Simulation summary

gaseous IrOCl4, name: tetrachlorooxoiridium
functional: ωB97M-V//ωB97X-D3(BJ)
remark: spin-contaminated; lacks the spin-orbit correction
Cl 3p contribution to the orbital from which the electron is removed in vertical ionisation: 56 %
Ir 5d contribution to the orbital from which the electron is removed in vertical ionisation: 31 %
O 2p contribution to the orbital from which the electron is removed in vertical ionisation: 12 %
rms radius of the hole orbital for vertical ionization: 2.1 Å